Calculated properties

[harmonic transition-state theory on optB88-vdW//rev-vdW-DF2] the reaction Al(CH3)3* → Al(CH3)2* + CH3* on Al/Co-terminated CoAl(110) precovered with 6.6 CO per nm², 0.91 nm² cell (remark: the same calculation in rev-vdW-DF2 missed its lab check on clean surfaces' barriers; an adsorbed state may be short-lived; the layer rearranges into a higher form than its reference, and a lower one may exist; no saddle, as the path falls straight to the products; DFT didn't follow the whole path): log10 of the forward rate constant in s⁻¹ at 200 °C = 10.0, log10 of the forward rate constant in s⁻¹ at 300 °C = 10.2, log10 of the forward rate constant in s⁻¹ at 400 °C = 10.3
[rev-vdW-DF2] H adsorbed on the Rh(211) surface with 1.7 preadsorbed EtCp ligands per nm², lateral cell area: 1.78 nm²: shortest adsorbate-to-substrate H–Rh bond distance = 1.75 angstrom